First-principles data

According to r²SCAN+rVV10, KYTe2 (R-3m) has a B_0 of 32 GPa.